Simulation summary

compound & symmetry & case & method & remark & result \\
\hline
clean 2×1-reconstructed Si(001) surface with one Sn atom at the nearest like surface site to which the reaction site is not bonded & - & reaction PH3(g) → PH2* + H* (dissociative adsorption) at the two atoms of one dimer (bare Si and bare Si), 2.36 nm² cell & HSE06-D3(BJ)//r²SCAN+rVV10 & r2SCAN+rVV10 missed its lab check on barriers; the adsorbed state is at another site & activation barrier relative to the adsorbed state 0.95 eV \\
c-In$_{2}$O$_{3}$ & - & Al$_\text{In}$, in its lowest form at each charge & HSE06 hybrid DFT & its two charges lie on unlike sites or axes; not checked against measurements & charge-state transition level (1+/0) referenced to the VBM 0.41 eV; d(E$_{T}$ − E$_{V}$)/dp, +1/0 level -11 meV/GPa; pressure coefficient of the (+1/0) transition level relative to the conduction band, as depth below the CBM 48 meV/GPa \\
single Zn atom on free-standing monolayer 1H-MoS$_{2}$ with a V_MoS6 vacancy complex (one Mo and its six S neighbours missing) & - & where it lands & r²SCAN+rVV10 & this method missed its lab check & out-of-plane distance from the centre plane of the sheet 0.00 angstrom \\
4H-SiC & P63mc & Rh on C's site, 4H polytype, quasi-cubic (k) C site, charge +1, no free-carrier scattering, 1e20 defects/cm³, averaged over directions & r²SCAN + T-matrix and Boltzmann transport & this method missed its lab check on dopants that give free carriers; the defect's scattering is probably a little low & drop in κ$_{lat}$ at T = 300 K 70 %; thermal resistivity increment ΔW (300 K) 5.3 m K/kW \\
polar orthorhombic (Pca21) ZrO$_{2}$ with Be on 9.38% of the cation sites and compensating vacancies on 4.69% of the O sites & - & stress-free, one quasi-random Zr29Be3O61 cell & HSE06 hybrid DFT & a more distorted form of the stress-free polar phase is lower & ε$_{r}$^S (static, mean) 22.3; static dielectric constant along the long a axis at fixed strain 20.8; strain-clamped static dielectric constant ε$_{bb}$ 21.9; static dielectric constant parallel to the polarization axis c at constant strain 24.3 \\
amorphous 1:1:4 indium-gallium-zinc oxide & - & O atom (neighbours Ga at 1.83 Å (which has 3 O), Ga at 1.88 Å (4 O), Zn at 2.09 Å (4 O); 2.86 Å from the defect) at an O vacancy (charge +1; the missing O was bonded to 1 Ga and 2 Zn; nearest metals Ga at 1.7 Å, Zn at 1.9 Å, Zn at 2.8 Å, Ga at 3.3 Å and Zn at 3.4 Å) & LAK on r²SCAN geometries & not checked against measurements; a learned potential made the glass; this form is never the stable one in HSE06 & oxygen-17 isotropic hyperfine coupling (HFC) -40.4 MHz; ¹⁷O hyperfine tensor eigenvalue closest to zero -24.1 MHz; intermediate-magnitude principal value of the ¹⁷O hyperfine tensor -24.5 MHz; ¹⁷O hyperfine principal value (largest in magnitude) -72.7 MHz \\
clean W(110) & - & reaction HfCl4 → HfCl3* + Cl* at a full inhibitor layer of 1,2-ethanedithiol (bound by ethanedithiol → C2H4* + 2 S* + H2; 2.0 per nm²), less one molecule per cell,, 1.48 nm² cell, gas at 10 Pa & transition-state theory on optB88-vdW//r²SCAN+rVV10 & not checked against measurements; from a constrained structure, not a true saddle; the inhibitors move aside, over an unknown barrier; with estimated vibrations & activation energy of the reaction from the adsorbed state, from the local Arrhenius slope at 250 °C 0.27 eV; lg(k/s⁻¹) for the reaction starting from the adsorbed state, 250 °C 10.5; log10 of the back-reaction rate constant in s⁻¹ at 250 °C 12.6; base-10 logarithm of the per-site forward rate in s⁻¹ at 250 °C, assuming no reverse reaction 4.1 \\
molybdenum cluster containing 6 atoms, supported on tantalum(110) & - & lowest form found, unreacted with the surface & RPBE & the same calculation in r2SCAN+rVV10 missed its lab check & energy per atom to break the cluster up completely into isolated adatoms on the surface 0.49 eV; detachment energy of one atom to an isolated adatom 0.76 eV; energy per metal atom referenced to the bulk phase of the metal 0.46 eV; cluster binding energy per atom with respect to atoms in vacuum (> 0 if bound) 5.19 eV; energy required to break up into separate 4- and 2-atom clusters on the surface 0.75 eV; energy required to break up into separate 3- and 3-atom clusters on the surface 1.03 eV \\
Cu2O(100) with 5.6 bridging OH per nm² (a model of copper's native oxide) & - & reaction O-H* + Ru(C6H6)(chd) → O-Ru(chd)(C6H6·H)* (Ru(C6H6)(chd) = (benzene)(1,3-cyclohexadiene)ruthenium), 1.43 nm² cell, gas at 10 Pa & transition-state theory on optB88-vdW//r²SCAN+rVV10 & r2SCAN+rVV10 missed its lab check on sticking probabilities; a lower path may exist; the product can fall back, so it assumes a further step that takes 1 s; with estimated vibrations & log10 of the net turnover frequency in s⁻¹ at 150 °C, neglecting competing reactions -15.9; log10 of the net turnover frequency in s⁻¹ at 250 °C, neglecting competing reactions -15.5; log10 of the net turnover frequency in s⁻¹ at 350 °C, neglecting competing reactions -15.1; log10 of the net turnover frequency in s⁻¹ at 450 °C, neglecting competing reactions -14.8 \\
F occupying the oxygen site in amorphous 1:3:6 In-Ga-Zn oxide & - & at an O site originally bonded to In at 2.12 Å, Zn at 2.15 Å, In at 2.29 Å, In at 2.41 Å & DD-PBE0 & a learned potential made the glass; not checked against measurements; one site in one model & energy change on filling the oxygen vacancy from ½F$_{2}$ (charge 0 before and +1 after, Fermi level at the conduction band edge, negative if favourable) -3.96 eV; energy change on filling the oxygen vacancy from ½F$_{2}$ (charge +2 before and +1 after, Fermi level at the conduction band edge, negative if favourable) -4.79 eV \\
monoclinic HfO$_{2}$ & - & B$_\text{Hf}$, charge -1, C1 symmetry & r2SCAN meta-GGA & - & interatomic distance d_B–O from the defect B, averaged over 3 adjacent O atoms 1.381 angstrom; total spin moment m$_{spin}$ 0 μB \\
W on Se's site in free-standing monolayer WSSe (Janus 2H) & - & - & r²SCAN+rVV10 + spin-orbit coupling & such values missed their lab check & charge-state transition level (0/1−) referenced to the VBM 1.47 eV; charge-state transition level (0/1−) under the CBM 0.11 eV; charge-state transition energy E(0/-1) on the absolute vacuum scale -3.96 eV \\
rupture of the silicon–silicon bond in a Si(OH)$_{3}$-SiH$_{3}$ cluster representing silicon by HF together with acetic acid in aqueous medium & - & 3 further explicit waters, etchant at 1 mol/L, its parts already together, associative path & PBE0-D3(BJ)/SMD//B3LYP-D4 & this method missed its lab check & Δ‡G at 25 °C (greatest increase from the reactants or any preceding local minimum) 70.1 kJ/mol; log10 k (Eyring, per bond, k in s⁻¹, 25 °C, 1 M preassociated etchant) 0.5 \\
the first transition state in the aqueous oxidation of the Si-Si bond of SiH(GeH3)2-SiH3 (a cluster model of SiGe) by HO2⁻ & - & 3 further explicit waters, etchant at 1 mol/L, multistep oxidation; at this point: Si-O forms & ωB97M-V/SMD//B3LYP-D4 & - & Wiberg bond index of the Si–Si bond to the leaving group 0.99; net atomic charge of the silicon centre from intrinsic atomic orbitals 0.10 e; q$_{IAO}$(leaving Si) 0.45 e \\
PtSi & #62 & W$_\text{Si}$ & PBEsol + defect scattering theory & not checked against measurements; the crystal distorts easily, so it may depend on the cell & direction-averaged residual resistivity per atomic percent in the dilute limit 58.2 μΩ cm per at.%; Δρ$_{0}$,a/c in the dilute limit 59.0 μΩ cm per at.%; specific residual resistivity along the b axis (dilute limit) 59.0 μΩ cm per at.%; specific residual resistivity along the c axis (dilute limit) 56.7 μΩ cm per at.% \\
the reaction AlBrI3* → AlI3* + Br* on Al-terminated Al3Ti(110) & - & - & rev-vdW-DF2 & this method puts whole depositions too far uphill & energy of reaction with all species adsorbed separately -0.94 eV \\